{"formula": "gaseous Bi(C7H14NS2)3 (C7H14NS2 has SMILES CCCCN(CC)C(=S)[S-])", "case": "from the solid, SG P1̄, 2 formula units in the primitive cell", "xc": "rev-vdW-DF2", "lowest normal-mode frequency (harmonic) [cm-1]": 9}
{"formula": "gaseous Al2(C2H7N2)2(Me)4 (C2H7N2 has SMILES CN(C)[NH-])", "case": "from the crystal with space group P-1, 1 formula unit per primitive cell, hypothetical packing copied from the Ga analogue", "xc": "rev-vdW-DF2", "lowest normal-mode frequency (harmonic) [cm-1]": 7}
{"formula": "gaseous Pd(C8H8F6NO2)2 (C8H8F6NO2 has SMILES COCCN=C(C=C([O-])C(F)(F)F)C(F)(F)F)", "case": "from the crystal, s.g. P1̄, 2 f.u./primitive cell, disorder removed (ordered model)", "xc": "rev-vdW-DF2", "lowest normal-mode frequency (harmonic) [cm-1]": 17}